Simulation summary

β-Si3N4(0001) surface terminated with 6.0 NH2 and 6.0 NH per nm², band of the rock of NH2 bonded to Si (mixed with the antisymmetric Si-N stretch of NH bonded to two Si; the 3rd highest in wavenumber of 3 such; one mode per cell) at the reacting site before the step N-H* + N-Hf(NH2)3* → (N)2Hf(NH2)2* + NH3 (earlier: HfCl4 binds at N-H and loses Cl as HCl, then NH3 replaces the grafted group's Cl with NH2, releasing HCl (three times)), A_cell = 1.5 nm²
functional: rev-vdW-DF2
remark: not checked against measurements; less sure, as it couples to atoms that were held
IR intensity per cell with the field normal to the surface: 3.9 km/mol

saturated AlN(10-10) with one Al–NH2 bond per topmost Al and one N–H bond per topmost N, band of the antisymmetric N-H stretch of weakly hydrogen-bonded NH2 bonded to Al (2 modes per cell) at the reacting site after the step N-H* + N-Hf(NH2)3* → (N)2Hf(NH2)2* + NH3 (earlier: HfCl4 binds at N-H and loses Cl as HCl, then NH3 replaces the grafted group's Cl with NH2, releasing HCl (three times)), A_cell = 0.9 nm²
functional: DFT-PBEsol
remark: not checked against measurements; the product may have lower forms
IR intensity per cell with the field normal to the surface: 1.6 km/mol

α-cristobalite SiO2(101) with 4.9 single silanols per nm², band of the Si-O stretch of OH bonded to Si and Zr (one mode per cell) at the reacting site after the step O-SiMe3* + ZrCl4 → O-ZrCl3* + SiMe3Cl (earlier: SiMe3(NMe2) binds at O-H and loses NMe2 as HNMe2), 1.6 nm² cell
functional: DFT-PBEsol
remark: not checked against measurements; the product may have lower forms; less sure, as it couples to atoms that were held; rough, from few k-points
sum of the two in-plane components of the infrared intensity per cell: 480 km/mol

adsorbate-free (-111) face of monoclinic-phase ZrO2, band of the skeletal bend at N bonded to two C and two Zr (mixed with the rock of CH3 bonded to N; the higher in wavenumber of 2 such; one mode per cell) at the reacting site after the step SiMe3(NMe2) → SiMe3* + NMe2*, A_cell = 1.3 nm²
functional: DFT-PBEsol
remark: not checked against measurements; the product may have lower forms
IR intensity per cell with the field normal to the surface: 2.2 km/mol

hydroxyl-terminated α-Al2O3(0001) (15.3 μ-OH/nm²), band of the symmetric Si-O stretch of O bonded to C and Si (the lower in wavenumber of 2 such; one mode per cell) at the reacting site after the step O-H* + SiPh(OMe)3 → O-SiPh(OMe)2* + MeOH, A_cell = 1.4 nm²
functional: r2SCAN+rVV10
remark: not checked against measurements; the product may have lower forms
IR intensity per cell with the field normal to the surface: 0.1 km/mol

hydroxylated monoclinic HfO2(001) slab carrying 7.6 bridging OH groups per square nanometer, band of the bend of OH bonded to two Hf (the 2nd highest in wavenumber of 3 such; 4 modes per cell), A_cell = 1.1 nm²
functional: r2SCAN+rVV10
remark: not checked against measurements
IR intensity per cell with the field normal to the surface: 90 km/mol

amorphous InGaZnO4 with 6.9 OH per nm², band of the umbrella of CH3 bonded to C (2 modes per cell) at the reacting site before the step O-AlMe(OiPr)* + H2O → O-Al(OH)(OiPr)* + CH4 (earlier: AlMe2(OiPr) monomer binds at O-H and loses Me as CH4), 1.2 nm² cell
functional: DFT-PBEsol
remark: not checked against measurements; one small patch, and a learned potential made the glass
IR intensity per cell with the field normal to the surface: 6.0 km/mol

bare Mo(110), band of the C-H stretch of CH bonded to two C and Mo (the lower in wavenumber of 2 such; one mode per cell) at the reacting site after the step aniline → NHPh* + H* (aniline dissociates at a bond to H), 1.1 nm² cell
functional: r2SCAN+rVV10
remark: not checked against measurements; the product may have lower forms
IR intensity per cell with the field normal to the surface: 0.0 km/mol

hydrogen-terminated silicon (100)-(2×1) with one hydrogen atom at each end of every dimer, band of the twist of CH2 bonded to two C (mixed with the rock of CH3 bonded to C; one mode per cell) at the reacting site after the step Si-H* + Ru(EtCp)(dmpd) → Si-Ru(EtCp)* + Hdmpd (dmpd = 2,4-dimethylpentadienyl), A_cell = 1.2 nm²
functional: DFT-PBEsol
remark: not checked against measurements; the product may have lower forms; rough, from few k-points
sum of the two in-plane components of the infrared intensity per cell: 1.6 km/mol

Ge(001)-2×1 with all other surface sites capped by Cl, band of the rock of SiH3 bonded to Ge (2 modes per cell) at the reacting site after the step SiH4(g) → SiH3* + H* (at the two atoms of one dimer (bare Ge and bare Ge)), A_cell = 2.6 nm²
functional: rev-vdW-DF2
remark: not checked against measurements; the product may have lower forms
IR intensity per cell with the field normal to the surface: 0.8 km/mol

uncovered (111) face of rhodium, band of the symmetric Rh-C stretch of CH2 bonded to C and two Rh (mixed with the skeletal bend at CH2 bonded to C and two Rh; skeletal bend at Rh bonded to C and 9 Rh; one mode per cell) at the reacting site before the step Et* + H* → C2H6 (earlier: C2H6 dissociates at a bond to H), A_cell = 1.0 nm²
functional: rev-vdW-DF2
remark: not checked against measurements
IR intensity per cell with the field normal to the surface: 0.1 km/mol

uncovered (0001) face of ruthenium, band of the O-C stretch of CH bonded to two C and O (mixed with the C-C stretch of CH3 bonded to C; rock of CH3 bonded to C; one mode per cell) at the reacting site after the step AlMe2(OiPr) → AlMe(OiPr)* + Me*, A_cell = 1.0 nm²
functional: rev-vdW-DF2
remark: not checked against measurements; the product may have lower forms
IR intensity per cell with the field normal to the surface: 16 km/mol

hydroxyl-terminated hexagonal La2O3(0001) with a surface OH density of 10.0 nm⁻², band of the O-H stretch of weakly hydrogen-bonded OH bonded to Hf and two La (one mode per cell) at the reacting site before the step O-HfCl3* + H2O → O-HfCl2(OH)* + HCl (earlier: HfCl4 binds at O-H and loses Cl as HCl), A_cell = 1.2 nm²
functional: rev-vdW-DF2
remark: not checked against measurements; one of several forms of this termination
IR intensity per cell with the field normal to the surface: 6.9 km/mol

bare W(110), band of the skeletal bend at N bonded to two C and two W (mixed with the rock of CH3 bonded to N; the highest in wavenumber of 3 such; one mode per cell) at the reacting site after the step SiMe3(NMe2) → SiMe3* + NMe2*, 1.1 nm² cell
functional: DFT-PBEsol
remark: not checked against measurements; the product may have lower forms
IR intensity per cell with the field normal to the surface: 0.0 km/mol